Calculated properties

(11-20)-cut slab of B4 (wurtzite, P63mc) GaN with 10 cationic layers and vacuum on both sides, double-sided H2O adsorption, 4 per side per 29 Å² cell; LDA on r2SCAN+rVV10 geometries (remark: not checked against measurements); energy relative to bulk wurtzite (P63mc) and isolated H2O at 0 K -347.4 meV per cation
a free-standing (11-20) film of 10 cation layers cut from wurtzite (P63mc) AlN, with 3 H2O taken up on each face per 27 Å² cell; r2SCAN+rVV10 (remark: not checked against measurements); energy relative to bulk wurtzite (P63mc) and isolated H2O at 0 K -404.0 meV per cation
a free-standing (10-10) film of 6 cation layers cut from wurtzite (P63mc) ZnO, 2×1 cell, with 5 H2O taken up on each face per 34 Å² cell; one-shot HSE06 on r2SCAN+rVV10 orbitals and geometries (remark: not checked against measurements); energy relative to bulk wurtzite (P63mc) and isolated H2O at 0 K -160.7 meV per cation